crystal & symmetry & system & theory & surface energy per unit area [J/m2] \\
\hline
BaGa2As2 & P21/c & (010) surface, 15.2 Å film & PBE & 0.75 \\